{"compound": "hydroxylated (0001) surface of α-Al2O3 with a bridging OH density of 15.3 nm⁻²", "system": "Al atom (in C2H6Al; bonded to 2 C, and to 2 O of the surface) of the adsorbed product of the step O-H* + AlMe3 → O-AlMe2* + CH4, adsorption density 0.73 nm⁻²", "method": "r²SCAN on r²SCAN+rVV10 geometries", "remark": "the product may have lower forms", "Al Bader charge (ground state) [e]": 2.38, "Bader charge on core-ionised Al, counting the hole's positive charge [e]": 2.57, "Bader electrons gained by the adsorbate upon core-hole creation (overestimates the charge transfer)": 0.27}
{"compound": "wurtzite AlN", "space_group": "P6_3mc, no. 186", "system": "N interstitial, in the q = -1 charge state", "method": "DFT-r2SCAN", "Bader charge of one Al atom 3.0 Å from the defect center [e]": 2.39, "average Bader charge of 2 N atoms 3.0 Å from the defect center [e]": -2.40, "average Bader charge of 2 N atoms 3.2 Å from the defect center [e]": -2.40, "average Bader charge of 2 Al atoms 3.4 Å from the defect center [e]": 2.40, "average Bader charge of 2 N atoms 3.6 Å from the defect center [e]": -2.39}
{"compound": "an extra Al atom in amorphous Ta39Al14N47", "system": "relaxed from the largest voids, mean over sites", "method": "DFT-r2SCAN", "remark": "a learned potential made the glass", "net atomic charge of Al at its resting site from Bader analysis [e]": 2.45, "Bader atomic volume of Al in the relaxed resting position [Å^3]": 3.8, "magnetic moment of Al at rest [μ_B]": 0.0, "first-neighbour distance of the Al atom at its local energy minimum [Å]": 1.88}
{"compound": "bare RuAl(110)", "system": "surface Al atom (bonded to 6 Ru and 2 Al, and to Mo of the adsorbate; 0.3 Å below the adsorbate-free surface's top heavy atom) beside intact adsorbed MoCl5, coverage 1.00 per nm²", "method": "r²SCAN on r²SCAN+rVV10 geometries", "remark": "at best metastable, as a reacted form is lower", "Al Bader charge (ground state) [e]": 1.69, "Bader charge on core-ionised Al, counting the hole's positive charge [e]": 0.23}
{"compound": "a-SiO2 with OH coverage of 4.1 nm⁻²", "system": "Al atom (bonded to 2 C and Cl, and to O of the surface) of intact adsorbed AlMe2Cl, adsorption density 0.69 nm⁻²", "method": "r²SCAN on r²SCAN+rVV10 geometries", "remark": "one small patch, and a learned potential made the glass; the surface is metastable, as it has a lower form", "Al Bader charge (ground state) [e]": 2.33, "Bader charge on core-ionised Al, counting the hole's positive charge [e]": 2.46, "Bader electrons gained by the adsorbate upon core-hole creation (overestimates the charge transfer)": 0.12}
{"compound": "cubic Si", "space_group": "Fd-3m, no. 227", "system": "Al substituting for Si at the (111) coherent twin boundary, in the q = -1 charge state", "method": "r²SCAN (VASP)", "Bader charge on Al at the site closest to the fault plane [e]": 1.9, "minimum Al–Si separation for the site nearest the fault plane [Å]": 2.415, "off-site shift Δr(Al) at the site closest to the fault [Å]": 0.01, "aluminum Bader net charge away from the fault (bulk-like site) [e]": 1.9, "shortest nearest-neighbour distance d(Al–Si) at a site remote from the fault [Å]": 2.412, "off-site shift Δr(Al) at a site remote from the fault [Å]": 0.00}
{"compound": "single-atom Al on a suspended graphene sheet with a 4N-substituted divacancy rim", "system": "adsorbed state, relaxed", "method": "r²SCAN+rVV10", "Bader charge of Al [e]": 2.47, "local magnetic moment on the Al atom from Hirshfeld partitioning [μ_B]": 0.00, "N↑ − N↓ [μ_B]": 0, "shortest Al–N interatomic distance [Å]": 1.88}